| Formula | Space group | System | Method | Average volume per atom [A^3/atom] |
|---|---|---|---|---|
| MoRuIrSi3 | Pmm2 | - | DFT-PBEsol | 15.6 |
| La2Pd2PNO2 | P4mm | - | optPBE-vdW | 17.3 |
| V2TiMoSi4 | Pmm2 | - | SOGGA | 13.5 |
| InGaBP3 | P3m1 | -0.5% (0001) biaxial strain | DFT-PBEsol | 18.6 |
| SrNbNO2 | Ima2 | - | rev-vdW-DF2 | 13.6 |
| MgCd2SeTe2 | Cm | at 2 GPa | PET-MAD-S 1.6 (machine-learned potential) | 30.9 |
| Ga4AlBN6 | R3 | at 2 GPa | DFT-r2SCAN | 10.1 |
| TaAg2Al3 | P4mm | - | DFT-r2SCAN | 16.5 |